{"formula": "LiC2O2", "sg": "C2/m", "case": "P replacing C (PC) (site 2 of 2), sublattice concentration 1/20", "xc": "DFT (PBEsol)", "net spin moment of the cell [μB]": 1, "largest spin moment on one atom [μB]": 0.127}
{"formula": "MnP-type WP", "sg": "Pnma", "case": "(010) slab, d_slab = 6.5 Å", "xc": "rMS-RPBEl", "remark": "doubtful: it includes the strain energy of another functional's geometry", "surface energy [J/m²]": 2.10}
{"formula": "strontium iron nickel oxide (Sr2FeNiO6)", "sg": "Fm-3m", "case": "neutral O vacancy (VO), calculated in a cell of 40 atoms", "xc": "HSEsol", "largest spin moment on one atom [μB]": 3.314}
{"formula": "Fe-Pt-Pd compound Fe3Pt2Pd", "sg": "P2/m", "case": "(001) slab, d_slab = 13.0 Å", "xc": "DFT (PBEsol)", "density of states within about 0.2 eV of the Fermi level [states/eV per atom]": 0.835, "spin polarisation near the Fermi level [%]": -53.61, "largest spin moment on one atom [μB]": 2.993}
{"formula": "Ca-Mg compound Ca3Mg4", "sg": "P63/m", "case": "neutral Ca vacancy (VCa), 28-atom simulation cell, Mg-rich chemical potentials", "xc": "DFT (PBEsol)", "formation energy [eV]": 0.80}
{"formula": "BaSbO2Cl", "sg": "Cmcm", "case": "(100) slab, d_slab = 5.8 Å", "xc": "EV93", "electron affinity [eV]": 3.17}
{"formula": "strontium iron gallium oxide (Sr3Fe2GaO9)", "sg": "P-3m1", "case": "Zn replacing Fe (ZnFe), sublattice concentration 1/6", "xc": "r2SCAN meta-GGA", "density of states within about 0.4 eV of the Fermi level [states/eV per atom]": 0.157, "net spin moment of the cell [μB]": 15.08, "largest spin moment on one atom [μB]": 2.559}
{"formula": "zirconium telluride (ZrTe3)", "sg": "P21/m", "lab value": "band gap = 0 eV (monoclinic, a metal, no gap)", "xc": "r²SCAN+D3(BJ)", "calculated band gap [eV]": 0.00}